Within HSE06 ΔSCF on r2SCAN geometries, an O atom (neighbours Ga at 1.79 Å (which has 4 O), In at 2.10 Å (5 O), In at 2.21 Å (5 O); 2.0 Å from the defect) at an O vacancy holding one H (charge -1; as H on metal; the missing O was bonded to 1 In, 1 Ga and 1 Zn; nearest metals Ga at 1.8 Å, Zn at 2.1 Å, In at 2.3 Å, Zn at 2.9 Å and Zn at 3.2 Å) in low-density amorphous InGaZnO$_{4}$ (5.24 g/cm³) (remark: not checked against measurements; a learned potential made the glass; it may ionize in a larger cell; metals trap two of the electrons, and in HSE06 such forms are almost never as stable as charge +1; without the cell's charged background, about 0.2 eV higher per unit of positive charge) is found to have an O 1s chemical shift in binding energy, referenced to the average of all O sites in the defect-free film of -0.37 eV.
Within r2SCAN on r2SCAN+rVV10 geometries, an O atom (in Cl3H2Hf2O3; bonded to 2 Hf) of the adsorbed product of the step Hf-O-H* + HfCl4 → Hf-O-HfCl3* + HCl (earlier: HfCl4 binds at O-H and loses Cl as HCl, then H2O replaces the grafted group's Cl with OH, releasing HCl (three times)) on α-cristobalite SiO2(101) with 4.9 single silanols per nm² (coverage 0.61 per nm²) (remark: the product may have lower forms) is found to have an initial-state Bader charge of O (no core hole) of -1.21 e, an atoms-in-molecules (AIM) charge on O with the core vacancy present and its charge counted of -0.72 e and an increase in the adsorbate's Bader electron population with the core hole (an overestimate of the charge transfer) of 0.14.